DFT results

Compound; Space group; Functional; Largest altermagnetic band splitting [eV]; Mean altermagnetic band splitting [eV]; Altermagnetic (AM) stabilisation energy ΔE = min(E_non-AM) − min(E_AM) [meV per magnetic atom]
VCo₂O₅; C2/c, no. 15; r2SCAN+U; 0.39; 0.104; 13.8
VFeCoO₅; C2/c, no. 15; r2SCAN+U; 0.40; 0.094; 12.7
Cu2V2O7; Fdd2; r2SCAN+U; 0.09; 0.015; 0.5
Co₂O₅P; P4₁22, no. 91; r2SCAN+U; 0.34; 0.075; 80.8